DFT results

## amorphous In-Ga-Zn-O (In:Ga:Zn = 1:3:6), O atom (bonded to 1 In, 1 Ga and 1 Zn at 1.85 to 2.01 Å), defect-free quenched configuration #7
r2SCAN with semicore states results
remark: such values missed their lab check; a learned potential made the glass
¹⁷O C_Q: 5.06 MHz